Simulation summary

gaseous InMe(NiPr2), name: (diisopropylamido)(methyl)indium by binary-encounter-Bethe (BEB) theory on G0W0 levels//ωB97X-D3(BJ) (remark: not checked against measurements) → total electron-impact ionization cross section at 8 eV 0.267 Å², total electron-impact ionization cross section at 10 eV 1.08 Å², total electron-impact ionization cross section at 12 eV 2.08 Å², total electron-impact ionization cross section at 15 eV 5.08 Å², total electron-impact ionization cross section at 20 eV 11.4 Å², total electron-impact ionization cross section at 30 eV 20.4 Å²
gaseous Co(vtms)(CO)(NO), name: carbonyl(nitrosyl)(vinyltrimethylsilane)cobalt by binary-encounter-Bethe (BEB) theory on Hartree-Fock orbitals with an ωB97M-V threshold (remark: not checked against measurements; its ionization threshold is unsure; Hartree-Fock's electronic state differs from DFT's, so it's rougher; spin-contaminated) → total electron-impact ionization cross section at 8 eV 0.0819 Å², total electron-impact ionization cross section at 10 eV 0.488 Å², total electron-impact ionization cross section at 12 eV 1.11 Å², total electron-impact ionization cross section at 15 eV 2.89 Å², total electron-impact ionization cross section at 20 eV 7.31 Å², total electron-impact ionization cross section at 30 eV 14.7 Å²
gaseous CaMe2, name: dimethylcalcium by binary-encounter-Bethe (BEB) theory on G0W0 levels//ωB97X-D3(BJ) (remark: not checked against measurements) → total electron-impact ionization cross section at 8 eV 0.100 Å², total electron-impact ionization cross section at 10 eV 0.983 Å², total electron-impact ionization cross section at 12 eV 1.93 Å², total electron-impact ionization cross section at 15 eV 4.04 Å², total electron-impact ionization cross section at 20 eV 6.86 Å², total electron-impact ionization cross section at 30 eV 10.2 Å²
gaseous Ti(NMe2)3, name: tris(dimethylamido)titanium by binary-encounter-Bethe (BEB) theory on G0W0 levels//ωB97X-D3(BJ) (remark: not checked against measurements) → total electron-impact ionization cross section at 8 eV 0.189 Å², total electron-impact ionization cross section at 10 eV 1.36 Å², total electron-impact ionization cross section at 12 eV 2.82 Å², total electron-impact ionization cross section at 15 eV 5.78 Å², total electron-impact ionization cross section at 20 eV 12.5 Å², total electron-impact ionization cross section at 30 eV 22.1 Å²
gaseous LuMe, name: methyllutetium by binary-encounter-Bethe (BEB) theory on G0W0 levels//ωB97X-D3(BJ) (remark: not checked against measurements) → total electron-impact ionization cross section at 8 eV 0.681 Å², total electron-impact ionization cross section at 10 eV 1.54 Å², total electron-impact ionization cross section at 12 eV 2.45 Å², total electron-impact ionization cross section at 15 eV 3.75 Å², total electron-impact ionization cross section at 20 eV 5.62 Å², total electron-impact ionization cross section at 30 eV 7.82 Å²
gaseous Al(NEt2)2, name: bis(diethylamido)aluminium by binary-encounter-Bethe (BEB) theory on G0W0 levels//ωB97X-D3(BJ) (remark: not checked against measurements) → total electron-impact ionization cross section at 8 eV 0.149 Å², total electron-impact ionization cross section at 10 eV 1.14 Å², total electron-impact ionization cross section at 12 eV 2.26 Å², total electron-impact ionization cross section at 15 eV 5.65 Å², total electron-impact ionization cross section at 20 eV 12.9 Å², total electron-impact ionization cross section at 30 eV 23.3 Å²
gaseous Os(OH)3, name: trihydroxoosmium by binary-encounter-Bethe (BEB) theory on G0W0 levels//ωB97X-D3(BJ) (remark: not checked against measurements) → total electron-impact ionization cross section at 8 eV 0.00935 Å², total electron-impact ionization cross section at 10 eV 0.625 Å², total electron-impact ionization cross section at 12 eV 1.34 Å², total electron-impact ionization cross section at 15 eV 2.76 Å², total electron-impact ionization cross section at 20 eV 5.36 Å², total electron-impact ionization cross section at 30 eV 8.97 Å²
gaseous OsCp2, name: bis(cyclopentadienyl)osmium by binary-encounter-Bethe (BEB) theory on G0W0 levels//ωB97X-D3(BJ) (remark: not checked against measurements) → total electron-impact ionization cross section at 8 eV 0.649 Å², total electron-impact ionization cross section at 10 eV 2.50 Å², total electron-impact ionization cross section at 12 eV 4.85 Å², total electron-impact ionization cross section at 15 eV 8.89 Å², total electron-impact ionization cross section at 20 eV 15.8 Å², total electron-impact ionization cross section at 30 eV 25.2 Å²
gaseous Mg(SiMe3)2, name: bis(trimethylsilyl)magnesium by binary-encounter-Bethe (BEB) theory on G0W0 levels//ωB97X-D3(BJ) (remark: not checked against measurements) → total electron-impact ionization cross section at 8 eV 0.210 Å², total electron-impact ionization cross section at 10 eV 1.20 Å², total electron-impact ionization cross section at 12 eV 3.13 Å², total electron-impact ionization cross section at 15 eV 7.01 Å², total electron-impact ionization cross section at 20 eV 14.8 Å², total electron-impact ionization cross section at 30 eV 24.6 Å²
gaseous HfCl2, name: hafnium dichloride by binary-encounter-Bethe (BEB) theory on G0W0 levels//ωB97X-D3(BJ) (remark: not checked against measurements) → total electron-impact ionization cross section at 8 eV 0.0224 Å², total electron-impact ionization cross section at 10 eV 0.641 Å², total electron-impact ionization cross section at 12 eV 1.20 Å², total electron-impact ionization cross section at 15 eV 3.16 Å², total electron-impact ionization cross section at 20 eV 6.19 Å², total electron-impact ionization cross section at 30 eV 9.64 Å²
gaseous ZrF(OH)2, name: fluorodihydroxozirconium by binary-encounter-Bethe (BEB) theory on G0W0 levels//ωB97X-D3(BJ) (remark: not checked against measurements) → total electron-impact ionization cross section at 8 eV 0.198 Å², total electron-impact ionization cross section at 10 eV 0.544 Å², total electron-impact ionization cross section at 12 eV 0.830 Å², total electron-impact ionization cross section at 15 eV 1.84 Å², total electron-impact ionization cross section at 20 eV 3.84 Å², total electron-impact ionization cross section at 30 eV 6.60 Å²
gaseous W(CO)4(py), name: tetracarbonyl(pyridine)tungsten by binary-encounter-Bethe (BEB) theory on G0W0 levels//ωB97X-D3(BJ) (remark: not checked against measurements) → total electron-impact ionization cross section at 8 eV 0.557 Å², total electron-impact ionization cross section at 10 eV 1.97 Å², total electron-impact ionization cross section at 12 eV 3.33 Å², total electron-impact ionization cross section at 15 eV 5.96 Å², total electron-impact ionization cross section at 20 eV 12.3 Å², total electron-impact ionization cross section at 30 eV 21.9 Å²